First-principles data

formula & symmetry & system & functional & result \\
\hline
Pt$_{7}$Cu$_{2}$ intermetallic & No. 162 & - & HSE06 hybrid DFT & density of electronic states g(E) within roughly 0.4 eV on either side of the Fermi level 0.662 states/eV per atom \\
silver zinc aluminum oxide AgZn$_{2}$AlO$_{4}$ & No. 121 & N$_{\mathrm{O}}$, site fraction 1/20 & r2SCAN meta-GGA & substitution energy E$_{sub}$ 4.3 eV \\
Be4SeO7 & R3 & - & DFT (PBEsol) & formation energy -1.3 eV/atom \\
T′-La2CuO4 & I4/mmm & H substituting for O (6-fold site), 1 in 20 & r2SCAN meta-GGA & a 4.004 Å; cell parameter along the c axis 12.58 Å; avg. dopant–NN distance (2 neighbors) 1.891 Å; volumetric strain based on volume per atom 0.258 % \\